{"formula": "ordered Cd0.75Zn0.25Te", "sg": "I-42m, tetragonal", "xc": "r2SCAN+rVV10 with the gap of HSE06, with independent particles", "largest principal refractive index in the long-wavelength limit": 2.70, "oscillator energy in the single-oscillator model of refractive index dispersion [eV]": 4.4}
{"formula": "MgHgSi2As4", "sg": "I-4, tetragonal", "xc": "r2SCANh", "volume per atom [Å3/atom]": 23.5}
{"formula": "AgInTeSe", "sg": "Cc, monoclinic", "xc": "r2SCAN+rVV10", "volume per atom [Å3/atom]": 30.4}
{"formula": "Sr2Zn3O5", "sg": "Immm, orthorhombic", "xc": "HSE06", "valence-band N_v*K* at the HSE06 level": 5.4, "smallest eigenvalue of the HSE06 hole effective mass tensor [m_e]": 0.48, "HSE06 hole effective mass along the heaviest direction [m_e]": 23.56, "minimum vertical separation between the two highest valence bands near the VBM (HSE06) [eV]": 0.56, "assured p-type complexity factor at the HSE06 level": 5.4, "assured m*_DOS,h (HSE06) [m_e]": 4.05}